Crystal & Space group & Functional & Remark & Net moment [μB/atom] \\
\hline
Y$_3$Cu$_5$ & Pnma & DFT-r2SCAN & - & 0.00 \\
Lu2UHfO8 & I-4m2 & DFT-HSE06 & - & 0.00 \\
Fe$_2$CrV$_3$O$_{12}$ & P$\bar{1}$ & r2SCAN+U & - & 0.00 \\
HgZnGa3As3Se2 & Cm & DFT-r2SCAN & - & 0.00 \\
GeSiO$_4$ & P2$_1$ & DFT-r2SCAN & - & 0.00 \\
Li3Y3Te2O12 & Ia-3d & DFT-r2SCAN & - & 0.00 \\
SrRh$_6$As$_4$ & P$\bar{6}$m2 & DFT-r2SCAN & - & 0.00 \\
KCu$_4$Se$_3$ & P4/mmm & DFT-r2SCAN & - & 0.00 \\
Cu$_7$Se$_4$ & P$\bar{1}$ & DFT-r2SCAN & - & 0.00 \\
Nb$_7$C$_6$ & C2/m & DFT-r2SCAN & - & 0.00 \\
DyInTe$_2$ & R$\bar{3}$m & r2SCAN+rVV10 & 4f moments left out & 0.00 \\
Bi$_2$GeTe$_4$ & R$\bar{3}$m & r2SCAN+rVV10 & - & 0.00 \\